Calculated properties

crystal; symmetry; system; method; remark; result
the second intermediate in the aqueous cleavage of the Sn-O bond of SnF3-OSn(OH)3 (a cluster model of SnO2) by H2O2 (keeping its O-O bond); -; "3 further explicit waters, etchant at 1 mol/L, a path on which the metal first binds the new group; at this point: with the bond whole and a new group other than water on the metal"; ωB97M-V/SMD//B3LYP-D4; -; "Sn-O Wiberg bond order (bond to the leaving group) 0.42; intrinsic atomic orbital charge on the central Sn 2.08 e; intrinsic atomic orbital charge on the leaving O -0.85 e"
a-In–Ga–Zn–O with cation ratio In:Ga:Zn = 4:1:1; -; "O atom (neighbours In at 2.19 Å (which has 5 O), In at 2.25 Å (5 O), In at 2.29 Å (5 O), In at 2.32 Å (6 O); 1.68 Å from the defect) at an O vacancy (charge +2; the missing O was bonded to 4 In; nearest metals In at 2.0 Å, In at 2.3 Å, In at 2.5 Å, In at 2.6 Å and In at 3.1 Å)"; r2SCAN with half a core hole; "such values missed their lab check; a learned potential made the glass; includes a lasting rearrangement of the glass"; "shift of the onset of the O K-edge absorption (relative to the same atom without the defect) -0.47 eV; shift of the centroid of the O K-edge absorption (relative to the same atom without the defect) -0.76 eV"
wet-etch step in which aqueous F⁻ breaks the Si-O bond of the SiO₂ cluster model Si(OSiH₃)F₂-OSiH₃; -; no further explicit solvent waters, etchant at 1 M, associative pathway; ωB97M-V/SMD//B3LYP-D4; "this method missed its lab check; the change with temperature is unreliable; rough, as its top isn't a saddle; with so few waters the barrier may be far off"; "Gibbs energy barrier at 80 °C (largest rise from the reactants or any minimum reached first) 120.4 kJ/mol; log10 of the Eyring rate per bond in s⁻¹ (80 °C, 1 mol/L of etchant) -4.9"
pristine β-Ga₂O₃(010); -; "Ta atom (in Cl4Ta; bonded to 4 Cl, and to 2 O of the surface) of reacted TaCl5 (split into Cl4Ta (on Ga and O) and Cl (on Ga)), 0.73 nm⁻² coverage"; r2SCAN ΔSCF on r2SCAN+rVV10 geometries; "not checked against measurements; the surface is metastable, as it has a lower form; other products may be lower; less sure, as electrons probably drifted into a level that the hole pulls down; less sure for a transition metal in a compound"; "core-level Ta 4f7/2 binding-energy shift (relative to Ta bonded to 5 Cl in gaseous TaCl5) -1.38 eV; final-state (screening) part of the Ta 4f7/2 shift (relative to Ta bonded to 5 Cl in gaseous TaCl5) -1.10 eV"
ordered Hf₀.₅Zr₀.₅O₂; Pc, monoclinic; substitutional Al on the Zr site neighboring substitutional Sc on the Hf site, polar orthorhombic phase, Hf and Zr in alternate (001) planes, charge -1, spin 1/2, about C1 symmetry, nucleus: O with 1 Al at 1.98 Å, 1 Zr at 2.04 Å and 1 Hf at 2.13 Å, 2.5 Å from the atom with the most spin; HSE06; this charge is never the stable one; net p spin on the atom (in its PAW sphere) 0.061 electrons
O interstitial near the amorphous HfO₂/amorphous In₃GaZn₂O₈ interface; -; 0.5 Å into amorphous In₃GaZn₂O₈ from interface 2, bonded to 1 Hf + 1 O + 2 Zn at charge 0 and to 2 Hf + 1 Zn at charge -2; HSE06; "one site in one model; the defect moves or rebonds away from this site"; "net spin moment (charge state -2) 0.00 μB; length of the O atom's shortest bond, to Zn (charge state -2) 1.983 Å; intrinsic atomic orbital (IAO) charge of the O atom (charge state -2) -0.90 e"
H/Si(110) (1 ML, on-top sites); -; ordered monolayer of the alkyne C6H10 (Si-H* + R-C≡CH → Si-CH=CHR*, R = butyl), packing density 3.19 molecules/nm², 2 per supercell; rev-vdW-DF2; "this kind of calculation missed its lab check; such changes were mostly too negative"; change in work function on coating (the step in the vacuum level, with no band bending) -0.75 eV
Al; Fm-3m, cubic; O adatom on the (111) surface, unreconstructed (332) vicinal face with 13.1 Å terraces, close-packed B ledges (triangular microfacets) decorated with one oxygen atom per 8.5 Å, each in an fcc hollow and attached to 2 edge-row and 1 terrace Al; PBEsol; not checked against measurements; energy relative to its best terrace site 0.02 eV
S-doped InSb (F-43m, 9.0×10²⁰ cm⁻³, 6.25% of Sb sites substituted); -; non-SOC calculation, ordered array of charge-neutral dopants, undoped r2SCAN+rVV10 cell parameters; LAK on r2SCAN geometries; "the same calculation in HSE06 missed its lab check; the Fermi level is uncertain; the sampled k-points may miss some valleys"; "Fermi level above the valence band edge 1.200 eV; rise of the absorption edge 0.925 eV"
Cl on O's site in amorphous In-Ga-Zn oxide (In:Ga:Zn = 2:1:2); -; at an O site originally bonded to Zn at 2.01 Å, In at 2.08 Å, In at 2.19 Å, In at 2.24 Å; DD-PBE0; "a learned potential made the glass; not checked against measurements; one site in one model"; Fermi level, counted upwards from the conduction band minimum, at which the ion takes two electrons and parts into a neutral O vacancy and a distant ion (charge +1) -0.22 eV
elementary reaction MoCl₅(ads) + SiI₃(ads) → MoCl₄(ads) + SiClI₃(ads) on Si-terminated hex-MoSi₂(10-11); -; -; RPBE//rev-vdW-DF2; "the surface itself rearranges; an adsorbate has partly split; the path may rise further; a much lower path may exist; only an estimate, as no saddle converged"; activation barrier from the separately adsorbed reactants 1.21 eV
cubic Y₂O₃; -; substitutional Zr on the Y site neighboring an O monovacancy, charge 0, spin 1/2, on the Y site with 6 O at a mean 2.28 Å, about C1 symmetry, nucleus: O with 1 Zr at 2.14 Å and 3 Y at 2.24 to 2.30 Å, 2.14 Å from the atom with the most spin; HSE06; the sign means little, as η is near 1; "quadrupole coupling eQVzz/h of ¹⁷O -1.29 MHz; field-gradient asymmetry η 0.93"